Calculated properties

With DFT (r2SCAN), we obtain for intermetallic WAl6 in Cmcm an unscreened free-carrier plasma energy ħω_p of 3.29 eV, a lowest unscreened intraband plasma energy over electric-field directions of 3.10 eV, a first (lowest) plasmon energy of 17.63 eV, a solar absorptance of an opaque sample of 46 %, a luminous transmittance of a 10 nm thick film of 15 % and a spectral extent of optical hyperbolicity of 0.00 eV.